Within r²SCAN, CaBiO3 [R3, #146] is found to have an average Bader charge of Ca of 1.60 e, an average Bader charge of Bi of 2.23 e and an average Bader charge of O of -1.28 e.